First-principles data

Q: What does PW6B95-D3(BJ)//ωB97X-D3(BJ) give for the gas-phase reaction Al(CH3CH(CH3)O)(CH3)2 + SiH3OH → Al(CH3CH(CH3)O)(OSiH3)(CH3) + CH4 (second reactant: a molecular model of a lone silanol, in its smallest model; surface modeled: silica) (remark: not checked against measurements)?
A: The enthalpy of reaction at 298 K is -172.2 kJ/mol.

Q: What does RPBE//PBE0-D3(BJ) give for the gas-phase reaction Ru(tmm)(CO)3 → Ru(CO)3 + tmm (tmm: trimethylenemethane) (remark: not checked against measurements; a species has a lower, rearranged form)?
A: The reaction enthalpy at 298 K is 354.7 kJ/mol.